- ZrSiC$_{2}$ in P3m1: PET-OMat-S (machine-learned potential) formation energy -0.05 eV/atom
- Pb$_{2}$ZrSnO$_{6}$ in I4mm: DFT-PBE formation energy -1.95 eV/atom
- Ti$_{4}$TaW$_{3}$C$_{4}$ in Cm: DFT (LDA) (remark: doubtful: it includes the strain energy of another functional's geometry) formation energy -0.49 eV/atom
- SrNbO$_{3}$ in Cmcm: MACE-MPA-0 (machine-learned potential) formation energy -2.79 eV/atom
- vanadium dioxide (VO$_{2}$) in Pnma: SCAN (remark: doubtful: it includes the strain energy of another functional's geometry) formation energy -2.63 eV/atom [expt.: VO2 (II): formation enthalpy = -721 kJ/mol (298 K)]
- Ti4Pt3NiGe4 in R3m: DFT-PBEsol formation energy -0.84 eV/atom
- SrCaCd$_{4}$Bi$_{4}$ in P2/m: DFT-PBEsol formation energy -0.35 eV/atom
- C$_{3}$Si$_{3}$N$_{8}$ in P$\bar{6}$: DFT-PBE (remark: doubtful: it includes the strain energy of another functional's geometry) formation energy -0.10 eV/atom
- WSiC$_{2}$ in P3m1: DFT (LDA) (remark: doubtful: it includes the strain energy of another functional's geometry) formation energy 0.26 eV/atom
- TaSbO$_{5}$ in Amm2: DFT-PBE formation energy -2.03 eV/atom
- TiCoSi in Pnma: WC formation energy -0.88 eV/atom
- InAlNAs in R3m: PET-MAD-S 1.6 (machine-learned potential) formation energy -0.46 eV/atom
- WVSe$_{4}$ in P2$_{1}$/c, in the ferromagnetic phase: DFT-PBE (remark: doubtful) formation energy -0.38 eV/atom
- CoNiCu$_{2}$ in Pmm2: DFT-PBEsol (remark: doubtful: it includes the strain energy of another functional's geometry) formation energy 0.07 eV/atom
- BaPbHf$_{2}$O$_{6}$ in Pmm2: DFT-PBEsol formation energy -3.07 eV/atom
- Pb2AlTaO6 in P4/mmm: revTPSS formation energy -2.23 eV/atom
- SnSiGe2 in P3m1: DFT-PBEsol formation energy 0.09 eV/atom
- SiSn in F$\bar{4}$3m: DFT-PBE formation energy 0.15 eV/atom
- Zr$_{8}$C$_{3}$N$_{5}$ in Cm: r2SCAN+rVV10 formation energy -1.71 eV/atom
- indium(III) phosphide (InP) in P6$_{3}$/mmc: DFT-PBE formation energy 0.07 eV/atom [expt.: InP (F-43m): formation enthalpy = -88.7 kJ/mol, or -0.46 eV/atom (298 K)]
- zirconium dioxide (ZrO$_{2}$) in C2/m: SevenNet-0 (machine-learned potential) formation energy -3.33 eV/atom [expt.: ZrO2 (monoclinic, P21/c): formation enthalpy = -261.5 kcal/mol (298 K)]
- KAgTe in P4/nmm: PET-MAD-S 1.6+D3(BJ) (machine-learned potential) formation energy -0.76 eV/atom
- La$_{2}$MoO$_{6}$ in I$\bar{4}$2m: DFT-PBE formation energy -2.93 eV/atom
- LaOs$_{3}$Si$_{2}$ in P6/mmm: WC formation energy -0.38 eV/atom